formula, system, method, remark, ⟨d⟩ from the Ni site to its 6 NNs [Å]
NiPS3, sheet, DFT (PBEsol), not the ground state; doubtful, 2.386